Simulation summary

When Be4TeO7 [F-43m] is calculated with r²SCAN (remark: signs depend on the cell's orientation), the second-harmonic generation coefficient d14 is -0.12 pm/V.

When a vanadium interstitial in β-silver metavanadate [Cm] (host decomposition products as atomic reservoirs) is calculated with r2SCAN with HSE06 band edges, the defect formation energy of the +5 charge state for EF at the valence band edge is -2.07 eV, the defect formation energy of the +4 charge state for EF at the valence band edge is -1.22 eV, the defect formation energy of the +3 charge state for EF at the valence band edge is -0.26 eV and the defect formation energy of the +2 charge state for EF at the valence band edge is 0.96 eV.

When Na2CdOsO6 [P2_1/c] is calculated with r²SCAN, the osmium electric field gradient (Vzz) is -0.54 ×10²¹ V/m², the asymmetry parameter of the electric field gradient at Os is 0.97, the Os quadrupolar coupling magnitude is 11.2 MHz and the highest-frequency Os NQR line is 6.40 MHz.

We ran r2SCAN + SOC on holes in Sr6Bi2O11 [P1] and found that its (S²σ/τ)_max at T = 300 K is 7.1 ×10¹⁰ W/(m K² s), its (S²σ/τ)_max at T = 600 K is 6.1 ×10¹⁰ W/(m K² s) and its (S²σ/τ)_max at T = 900 K is 5.1 ×10¹⁰ W/(m K² s).